## amorphous-phase InGaZnO4, O atom (bonded to 1 In, 1 Ga and 1 Zn; 3.23 Å from the defect) at an O vacancy holding one H (charge -1; as H on metal; the missing O was bonded to 2 In and 2 Zn; nearest metals In at 2.0 Å, Zn at 2.0 Å, In at 2.5 Å, Zn at 2.8 Å and Ga at 3.6 Å)
r²SCAN results
remark: such values missed their lab check; a learned potential made the glass; it may ionize in a larger cell; metals trap two of the electrons, and in HSE06 such forms are almost never as stable as charge +1
quadrupole coupling C_Q of ¹⁷O: 5.20 MHz
field-gradient asymmetry η: 0.28